Computed values

r²SCAN run on Si vacancy with added 4 H near the interface of nitrided SiO2 on 4H-SiC(11-20), 2.2 Å into the 4H-SiC from interface 1 (remark: one site in one model; the defect moves or rebonds away from this site; not checked against measurements) finished: binding energy against dissociation into 4 free H atoms (positive = bound), with charge +2 conserved = 12.45 eV, binding energy (positive if bound) relative to 4 free H atoms (Fermi level at the VBM of 4H-SiC) = 13.91 eV